DFT results

crystal & case & functional & remark & result \\
\hline
an O vacancy near the interface of amorphous HfO2 on amorphous InGa3Zn2O8 & 2.5 Å into the amorphous InGa3Zn2O8 from interface 1, at a site bonded to 2 Ga + 1 In, Fermi level at the VBM of amorphous InGa3Zn2O8, against O2 molecules & r2SCAN & one site in one model; not converged with the cell's size; not checked against measurements & formation energy (charge +1) 1.89 eV \\
Rh(C2H4)2Cp adsorbed on Rh(111) & - & rev-vdW-DF2 & this method missed its lab check & formation energy (against Rh(C2H4)2Cp(g)) -1.41 eV; formation energy (against Rh(s), CH4(g) and H2(g)) 8.99 eV \\
SiH3SiHSiH3* on Si-terminated NiSi2(111) & - & optB88-vdW//rev-vdW-DF2 & the same calculation in rev-vdW-DF2 missed its lab check & formation energy (against SiH4(g) and H2(g)) -0.89 eV \\
V_W in a-W39Si23N38 & averaged over sites & PBEsol on r2SCAN geometries & not checked against measurements; a learned potential made the glass; sites were chosen for an easy hop of the host's atom & formation energy (against bulk W) 1.41 eV \\
atomic N adsorbed on Ir(111) precovered with 3.9 NH per nm² & 1.03 nm² cell & RPBE//rev-vdW-DF2 & the same calculation in rev-vdW-DF2 missed its lab check on clean surfaces; the layer rearranges into a lower form than its reference; the search may have missed a lower arrangement of the layer & formation energy (against NH3(g) and H2(g)) 1.17 eV; change in adsorption energy from the clean surface (positive if weaker) 0.26 eV \\
C2 on Ni/Si-terminated NiSi(111) & - & rev-vdW-DF2 & this method missed its lab check & formation energy (against CH4(g) and H2(g)) 3.58 eV \\
chlorine incorporated in place of oxygen in an amorphous oxide of In, Ga and Zn in the atomic ratio 5:1:6 & O site originally coordinated by Ga (1.87 Å) and three Zn (2.02, 2.10, 2.14 Å), EF at the CBM, referenced to ½Cl2 and ½O2 & r2SCAN & a learned potential made the glass; not checked against measurements; one site in one model; may include the glass's own relaxation; in a larger cell the conduction band may take its electrons & formation energy (charge -1) 2.65 eV \\
Ru(dmbd)(CO)2 adsorbed on Ru(10-11) & dmbd: 2,3-dimethylbutadiene & RPBE//rev-vdW-DF2 & the same calculation in rev-vdW-DF2 missed its lab check & formation energy (against Ru(s), CH4(g), H2O(g) and H2(g)) 8.76 eV \\
cyclo-C(CHCH2)CHCHCHCH/IrAl(110) (Al/Ir termination) & - & RPBE//rev-vdW-DF2 & the same calculation in rev-vdW-DF2 missed its lab check & formation energy (against CH4(g) and H2(g)) 8.53 eV \\
fluorine incorporated in place of oxygen in an amorphous oxide of In, Ga and Zn in the atomic ratio 2:3:1 & O site originally coordinated by Ga (1.87 Å) and two In (2.12, 2.14 Å), EF at the CBM, referenced to ½F2 and ½O2 & HSE06 & a learned potential made the glass; not checked against measurements; one site in one model & formation energy (charge +1) -1.10 eV \\
interstitial Cl in amorphous In-Ga-Zn oxide (In:Ga:Zn = 1:4:1) & at a site where it rests at charge -1 as a chloride ion, with Cl bonded to Ga at 2.29 Å, Fermi level at the conduction band minimum, against ½Cl2 & r2SCAN & a learned potential made the glass; not checked against measurements; one site in one model & formation energy (charge -1) -0.79 eV \\
interstitial O in amorphous In-Ga oxide (In:Ga = 2:1) & at a site where it rests at charge 0 as a peroxide ion, with O bonded to Ga at 1.98 Å, In at 2.30 Å, In at 2.32 Å, and O bonded to Ga at 2.13 Å, In at 2.13 Å, Fermi level at the conduction band minimum, against ½O2 & r2SCAN & a learned potential made the glass; not checked against measurements, and a related check on crystals missed; one site in one model & formation energy (charge 0) 1.01 eV; formation energy (charge -2) -0.34 eV \\
low-density amorphous InGaZnO4 (mass density 5.53 g/cm³) containing an F_i defect & site where it relaxes to a fluoride ion in the -1 charge state, F coordinated to Zn (1.98 Å) and In (2.09 Å), Fermi level at the CBM, relative to ½F2 & HSE06 & a learned potential made the glass; not checked against measurements; one site in one model & formation energy (charge -1) -3.70 eV \\
SiClCH3 adsorbate on Co(0001) & - & r2SCAN+rVV10//rev-vdW-DF2 & the same calculation in rev-vdW-DF2 missed its lab check & formation energy (against CH4(g), SiH4(g), HCl(g) and H2(g)) -1.87 eV \\
SiCl3 adsorbed on Si-terminated Mo5Si3(110) & - & r2SCAN+rVV10//rev-vdW-DF2 & the same calculation in rev-vdW-DF2 missed its lab check; some starts fell apart, so it may be short-lived & formation energy (against HCl(g), SiH4(g) and H2(g)) -3.62 eV \\
Mo(C6H6) adsorbate on Mo(111) & - & rev-vdW-DF2 & this method missed its lab check & formation energy (against Mo(s), CH4(g) and H2(g)) 4.17 eV \\